Computed values

With HSE06, we obtain for a defect pair of F on the O site and Sc on the Mg site in periclase (magnesium monoxide) a complex binding energy (isolated defects minus complex) for Fermi level at the valence band maximum of -0.72 eV, a complex binding energy (isolated defects minus complex) for Fermi level in the middle of the gap of -0.72 eV, a complex binding energy (isolated defects minus complex) for Fermi level at the conduction band minimum of 0.18 eV and a complex binding energy (isolated defects minus complex) for neutral pair from neutral constituents of 0.18 eV.
With HSE06, we obtain for Si on Ga's site next to a vacancy of As in zinc-blende GaAs in F-43m (remark: Si_Ga–v_As(-1) can rearrange into a lower defect; Si_Ga–v_As can rearrange into a lower defect) a trap level E_t − E_v (0/-) of 1.11 eV and a trap depth E_c − E_t (0/-) of 0.24 eV.
Calculations on Cl on O's site in NaGaO2 in Pna21 (site 4a at 0.11 0.16 0.44) with HSE06 yield a trap level E_t − E_v (+/0) of 4.53 eV and a trap depth E_c − E_t (+/0) of 0.13 eV.
With r2SCAN, we obtain for the (100) surface of CaNb2O6 in Pbcn (ending in half a plane of Ca over O) a displacement of surface calcium atoms away from the middle of the slab of -0.47 Å.
Calculations on Sr2PrCu2GaO7(310) in Ima2 (outermost layer Cu, subsurface Sr) with r2SCAN yield a WF of 3.59 eV.
With HSE06, we obtain for CaMgMnF6(10-12) in P-31c (outermost layer F, subsurface F and F, from the bulk band edges) an E_vac − E_CBM of 1.83 eV.
With r2SCAN, we obtain for the (0001) surface of MgAl2Si2 in P-3m1 (ending in half a plane of Mg over Si) a half the trace of the surface stress tensor (tensile positive) of -1.0 N/m.
With r²SCAN+rVV10 with HSE06 band edges, we obtain for a Se antisite on the S site in Mg3Se2S in Cc (at the allowed chemical potentials that minimize its formation energy) a formation energy with the Fermi level at midgap of -0.07 eV.